First-principles data

* cyclo[C(CCH)CHCHCHCHCH]* → cyclo[C(CCH)CCHCHCHCH]* + H* on Mo(110): rev-vdW-DF2 (remark: not checked against measurements) reaction energy at infinite separation of the adsorbed species 0.17 eV
* LiNbO3 in R3c, LiNbO3-type structure, in shear on (0001) along [1-100], other stresses relaxed: RPBE shear stress based on instantaneous area at a shear strain γ of 1.4% 0.37 GPa, shear stress based on instantaneous area at a shear strain γ of 3.5% 0.95 GPa, shear stress based on instantaneous area at a shear strain γ of 7% 1.88 GPa, shear stress based on instantaneous area at a shear strain γ of 8.8% 2.19 GPa, shear stress based on instantaneous area at a shear strain γ of 10.5% 2.30 GPa, shear stress based on instantaneous area at a shear strain γ of 11.4% 2.27 GPa
* tetragonal (P42/nmc) Hf0.75Zr0.25O2 with Sc on 6.25% of the cation sites and compensating vacancies on 1.56% of the O sites, stress-free, one quasi-random Hf23Zr7Sc2O63 cell: r²SCAN+rVV10 effective coordination number of Sc 6.3, mean bond length around Sc 2.146 angstrom, effective coordination number of Hf 6.7, mean bond length around Hf 2.139 angstrom, effective coordination number of Zr 6.8, mean bond length around Zr 2.163 angstrom
* the reaction Ta((CH3)3CN)(N(CH3)2)3* + H* → Ta((CH3)3CN)(N(CH3)2)2* + HN(CH3)2* on Al-terminated Al3Ta(110): harmonic transition-state theory on optB88-vdW//rev-vdW-DF2 (remark: the same calculation in rev-vdW-DF2 missed its lab check on barriers) 200 °C forward rate constant per site at unit coverages, log10(k/s⁻¹) 2.0, 300 °C forward rate constant per site at unit coverages, log10(k/s⁻¹) 4.2, 400 °C forward rate constant per site at unit coverages, log10(k/s⁻¹) 5.7, lg(k_rev/s⁻¹) at 300 °C, site-normalised, unit coverages -1.3
* (Ga, Sb) co-doped anatase TiO2 (4 Ga_Ti + 4 Sb_Ti in 8 f.u.), most stable of the configurations tested, unstressed P2/c structure: r²SCAN+rVV10 (remark: not checked against measurements) effective coordination number of Sb 6, maximum deviation of antimony from its ideal crystallographic position 0.06 angstrom, maximum deviation of oxygen from its ideal crystallographic position 0.04 angstrom
* bare Cu(111), reaction Hacac → acac* + H* (by O-H scission; Hacac = acetylacetone (enol)), 0.88 nm² cell, gas at 10 Pa: transition-state theory on optB88-vdW//r²SCAN+rVV10 (remark: r2SCAN+rVV10 missed its lab check on sticking probabilities) Arrhenius parameter Ea for the rate constant from the adsorbed state at 250 °C 0.93 eV, log10 of the forward rate constant from the adsorbed state (s⁻¹) at 250 °C 3.8, log10 of the rate constant of the reverse reaction in s⁻¹ at 250 °C 5.0, log10 of the probability of reaction per gas-surface collision at 250 °C -6.9
* amorphous SiO2 with 4.1 OH/nm², methoxo(methyl)bis(methylcyclopentadienyl)hafnium adsorbed on a full inhibitor layer of acetic acid (bound by AcOH + OH* → C2H3O2* + H2O; 3.4 per nm²), less one molecule per cell,, 1.45 nm² of surface per supercell: r²SCAN+rVV10 (remark: not checked against measurements; one patch of a glass that a learned potential made; the slab has a lower form) energy of molecular adsorption, with negative values meaning bound -1.07 eV
* adsorbed HCl on NiSi(111) (mixed Ni/Si termination, O precoverage 10.4 nm⁻²), slab area 1.16 × 10⁻¹⁴ cm² per cell: optB88-vdW//rev-vdW-DF2 (remark: the same calculation in rev-vdW-DF2 missed its lab check on clean surfaces; the surface itself rearranges; the layer rearranges into a lower form than its reference; the layer has a lower arrangement that the search missed; the search may have missed a lower arrangement of the layer; may include a further rebuilding of the surface) adsorption energy (negative values indicate binding) -0.34 eV